First-principles data

compound & symmetry & system & functional & calculated E_gap [eV] \\
\hline
In9Ta4F24 & P-3 & no spin & r2SCAN+rVV10 & 0.00 \\